* bare α-Al₂O₃ (0001) substrate, surface Al atom (bonded to 3 O, and to I of the adsorbate; 0.2 Å above the adsorbate-free surface's top heavy atom) beside intact adsorbed HI, areal coverage of 0.73 per square nanometer: HSE06 ΔSCF on r2SCAN+rVV10 geometries (remark: its lab check passed, but had no case like this; at best metastable, as a reacted form is lower) ΔBE(Al 2p3/2) vs. the substrate peak 0.06 eV
* AlN(0001) with a 3:4 ratio of adsorbed F to top-layer Al, surface Al atom (bonded to 3 N, and to C of the adsorbate; 1.6 Å below the adsorbate-free surface's top heavy atom) beside reacted ZnEt2 (split into C2H5Zn (on F) and C2H5 (on Al)), areal coverage of 1.00 per square nanometer: PBEsol ΔSCF on r2SCAN+rVV10 geometries (remark: its lab check passed, but had no case like this; the slab has an unscreened polarization field; the slab's own field lowers the top's lines by roughly 0.55 eV against the substrate's; other products may be lower) ΔBE(Al 2p3/2) vs. the substrate peak -0.85 eV
* amorphous HfO2 with 6.7 OH per nm², Al atom (in C6H19AlN3; bonded to 3 N, and to O of the surface) of reacted Al(NMe2)3 (turned into C6H19AlN3 (with H from the slab, on Hf and O)), coverage 0.84 per nm²: r2SCAN ΔSCF on r2SCAN+rVV10 geometries (remark: not checked against measurements; one small patch, and a learned potential made the glass; other products may be lower) core-level Al 2p3/2 binding-energy shift (relative to Al bonded to 3 N in gaseous Al(NMe2)3) 0.05 eV, initial-state part of the Al 2p3/2 shift (relative to Al bonded to 3 N in gaseous Al(NMe2)3) 0.87 eV, final-state (screening) part of the Al 2p3/2 shift (relative to Al bonded to 3 N in gaseous Al(NMe2)3) -0.82 eV
* bare Cu₂O(111) surface, Al atom (in CH3Al; bonded to C, and to 3 O of the surface) of reacted AlMe3 (split into CH3Al (on O), CH3 (on O) and CH3CuO (with CuO from the slab, with no bond to the surface)), areal coverage of 0.81 per square nanometer: r2SCAN ΔSCF on r2SCAN+rVV10 geometries (remark: not checked against measurements; another termination may be more stable; the surface is metastable, as it has a lower form; includes a rearrangement of the slab; other products may be lower) XPS chemical shift of Al 2p3/2 with respect to Al bound to 3 C in gaseous trimethylaluminium -0.87 eV, initial-state contribution to the Al 2p3/2 core-level binding-energy shift relative to Al bonded to 3 C in gaseous AlMe3 0.79 eV, Al 2p3/2 final-state shift ΔEfs, referenced to Al bonded to 3 C in the free TMA molecule -1.66 eV